Calculated properties

1. Mg₂AgInSe₄ (No. 8): PET-OMAD-S (machine-learned potential) shear modulus (Hill average) 12.73 GPa, Young's modulus (Hill average) 34.88 GPa, Poisson's ratio (Hill average) 0.370, longitudinal speed of sound in a polycrystal 3.675 km/s, transverse speed of sound in a polycrystal 1.668 km/s, elastic Debye temperature 187.5 K
2. TiO2-II (Pbcn), (110) surface, 3.5 Å film: Buckingham (force field) surface energy 1.74 J/m² [experiment: TiO2 (rutile, P42/mnm): mean surface energy 2.2 J/m² (calorimetry)]